When an interstitial H atom near the interface of a GeO2 layer on Ge(111) (z = 2.2 Å into a-GeO2 (z = 0 at interface 1), nearest bonded atoms 1 O at q = +1 and 1 O at q = -1) is calculated with HSE (remark: one site in one model; a metastable level; the H stays a proton, with its electrons on the stack's own atoms; this method missed its lab check; includes rebonding), the vertical charge transition level above the Ge VBM (charge -1 → 0) is 0.03 eV, the E(q = 0, geometry of q = -1) − E(q = 0, relaxed geometry) is 0.47 eV and the total mass-weighted displacement, 0/-1 is 9.2 amu^½ Å.
We ran HSE on a missing Ge atom close to the HfO2/Ge(001) heterointerface (interface 1: upper (001) face of Ge next to HfO2, distance into Ge: 4.7 Å, site coordination: 4 Ge) (remark: one site in one model; not converged with the cell's size; this method missed its lab check) and found that its vertical charge transition level above the Ge VBM (charge -1 → -2) is 0.30 eV, its E(q = -2, geometry of q = -1) − E(q = -2, relaxed geometry) is 0.13 eV, its vertical charge transition level above the Ge VBM (charge -2 → -1) is 0.07 eV, its E(q = -1, geometry of q = -2) − E(q = -1, relaxed geometry) is 0.10 eV and its total mass-weighted displacement, -1/-2 is 2.7 amu^½ Å.